Computed values

| Crystal | Symmetry | Case | Theory | Remark | Isotropic ⁶⁷Zn hyperfine coupling a [MHz] | Axial ⁶⁷Zn hyperfine coupling b (A∥ = a + 2b) [MHz] |
|---|---|---|---|---|---|---|
| InGaZnO4 | No. 10 | point defect V_Zn, Ga and Zn ordered in rows, charge +1, spin 1/2, about C1 symmetry, nucleus: Zn with 5 O at 1.95 to 2.21 Å, 2.87 Å from the atom with the most spin | PBEsol on HSE06 geometries | the state is in doubt; the isotropic part lacks core polarization | 0.41 | 1.85 |
| wurtzite ZnO | P63mc | Ru on Zn's site, charge +3, spin 1/2, about Cs symmetry, nucleus: Zn with 4 O at 1.96 to 2.08 Å, 3.42 Å from the atom with the most spin | DD-PBE0 on HSE06 geometries | the isotropic part lacks core polarization | 3.41 | 0.86 |